First-principles data

HSE06 predicts that MoW3O12 (space group Cm) has a mean distance from W to its 6 nearest neighbours of 1.927 Å and a mean distance from Mo to its 6 nearest neighbours of 1.925 Å.